TiCrPt4 (Pmmm); PBEsol; modulus of rigidity (G) 112 GPa; Young's modulus 291 GPa